First-principles data

When a sheet of USeO5 (P21/m) (1 layer) is calculated with HSE06+D3(BJ), the theoretical smallest direct gap is 4.437 eV and the hole mass (harmonic mean over directions) is 2.501 m_e.
We ran HISS on Ga4SiO8(001) (C2/m) (15.1 Å film) and found that its theoretical smallest direct gap is 3.900 eV.
When Ba2CaF6 (Immm) is calculated with r2SCAN+SOC, the theoretical smallest direct gap is 7.337 eV.
We ran WC on Mg2TaN3(010) (C2/m) (9.2 Å film) and found that its theoretical smallest direct gap is 0.599 eV.